DFT results

With r²SCAN, we obtain for a Br dopant on a S site (Br_S) (site 1 of 3) in orthorhombic Pb₄SnS₃Te₂ (Fmm2) (1 in every 9 substituted) an a of 6.224 Å, a lattice constant b of 6.247 Å, a cell parameter along the c axis of 31.05 Å, a ⟨d⟩ from the doped site to its 6 NNs of 3.257 Å and a lattice volume change on a per-atom basis of 2.083 %.
Calculations on a Sb dopant on a S site (Sb_S) (site 1 of 5) in trigonal HfSn₂S₅Se (P3m1) (20% Sb doping) with PBE+D3(BJ) yield an a of 3.648 Å, a cell parameter along the c axis of 18.30 Å, a ⟨d⟩ from the doped site to its 3 NNs of 3.032 Å and a lattice volume change on a per-atom basis of 3.233 %.
Calculations on orthorhombic SnSi₅ (tin silicide) (Imm2) with GGA-PBEsol yield an a of 3.965 Å, a lattice constant b of 11.89 Å, a cell parameter along the c axis of 5.620 Å, a density ρ of 3.249 g cm⁻³, a mean nearest-neighbour distance of 2.384 Å and a smallest separation between two non-hydrogen atoms of 2.349 Å.
Calculations on cubic KNaSbNbO₆ (F4̄3m) with r²SCAN yield an a of 7.903 Å.